{"compound": "N (nitrogen)", "space_group": "Immm", "system": "under 4.5 GPa", "method": "HSE06+D3", "maximum first-shell bond length around nitrogen [Å]": 1.101, "volume change [%]": -31.51}
{"compound": "C₆H₁₂AgN₂O₈", "space_group": "P1̄", "system": "+2.4% (001) biaxial strain", "method": "r²SCAN+D3(BJ)", "maximum first-shell bond length around nitrogen [Å]": 1.351, "strain component in the direction normal to (001) [%]": -2.788}
{"compound": "Mn₂N (dimanganese nitride)", "space_group": "Pnnm", "system": "+2% (001) biaxial strain", "method": "DFT-r2SCAN", "maximum first-shell bond length around nitrogen [Å]": 2.022, "strain component in the direction normal to (001) [%]": -0.817}
{"compound": "C₅H₈F₄N₂O", "space_group": "C2/c", "system": "-0.75% (001) biaxial strain", "method": "r²SCAN+D3(BJ)", "maximum first-shell bond length around nitrogen [Å]": 1.463}
{"compound": "C₂N₄O₄Te₃", "space_group": "C2/c", "system": "uniaxial strain ∥ [100]: +2%", "method": "HSE06+D3", "maximum first-shell bond length around nitrogen [Å]": 1.899}
{"compound": "C₄H₅N₃Se", "space_group": "P1̄", "system": "under 1.5 GPa", "method": "r²SCAN+D3(BJ)", "maximum first-shell bond length around nitrogen [Å]": 1.318, "volume change [%]": -8.873}
{"compound": "Ti4N3SO", "space_group": "Cm", "system": "-0.8% biaxial strain in the (001) plane", "method": "DFT-r2SCAN", "maximum first-shell bond length around nitrogen [Å]": 2.178, "strain component in the direction normal to (001) [%]": 0.496}
{"compound": "C₁₄H₁₈Ag₂Cl₄N₂", "space_group": "C2/m", "system": "+3% (001) biaxial strain", "method": "HSE06+D3", "maximum first-shell bond length around nitrogen [Å]": 1.347, "strain component in the direction normal to (001) [%]": -1.199}
{"compound": "C₉H₃BCl₄F₂N₂", "space_group": "P1̄", "system": "under 1.5 GPa", "method": "r²SCAN+D3(BJ)", "maximum first-shell bond length around nitrogen [Å]": 1.564, "volume change [%]": -9.619}
{"compound": "InB3NP3", "space_group": "Pm", "system": "at 3 GPa", "method": "DFT-r2SCAN", "maximum first-shell bond length around nitrogen [Å]": 1.508, "volume change [%]": -2.950}
{"compound": "ScMgNO", "space_group": "Pbcm", "system": "under 1.5 GPa", "method": "DFT-HSE06", "maximum first-shell bond length around nitrogen [Å]": 2.190, "volume change [%]": -0.973}
{"compound": "C8H9NSe", "space_group": "P-1", "system": "-0.75% biaxial strain in the (001) plane", "method": "rVV10", "maximum first-shell bond length around nitrogen [Å]": 1.041, "strain component in the direction normal to (001) [%]": 1.193}